Simulation summary

Formula; Space group; System; Theory; Theoretical smallest direct gap [eV]; expt.
tetragonal ZrO2; -; -; HSE06 hybrid DFT; 5.832; ZrO2 (tetragonal, P42/nmc): smallest direct gap 5.87 eV (film, nanostructure, 5 nm layers in Al2O3 nanolaminate, Al2O3 absorption subtracted, optical transmission and reflection)
C9H8BrNO2; P-1; at 8 GPa; r2SCANh; 2.140; -